GGA-PBEsol run on Zn2NF in Fddd, no. 70 (remark: doubtful: it relaxed to a cell whose proportions differ from the given one's by over 8%) finished: mean atomic volume = 11.0 A^3/atom
r²SCAN run on Ca2Sr3Ba4 in C2/m, no. 12 finished: mean atomic volume = 56.3 A^3/atom